Calculated properties

hexagonal gallium nitride, F substitutional on N complexed with a Mg substitutional on Ga, global-minimum configuration found for each charge state by DFT-HSE06 (remark: a charge isn't stable at this strain; not checked against measurements) → change in defect formation energy at +2% biaxial strain in the (001) plane for charge state -1, with the Fermi level at the VBM -294 meV
alpha-quartz silica, C substitutional on Si complexed with a Zr substitutional on Si, global-minimum configuration found for each charge state by DFT-HSE06 (remark: it may have changed its form; not checked against measurements) → strain-induced shift in formation energy under +2% in-plane biaxial strain on (001), charge state q = 0 29 meV